monoclinic Bi2Mg in C2/m, #12; HISS; DOS within ~0.4 eV of EF 0.361 states/eV per atom
(111)-oriented L12 InPt3 surface, 4.6 Å thick film; r²SCAN+D3(BJ)+SOC; surface formation energy 1.9 J m-2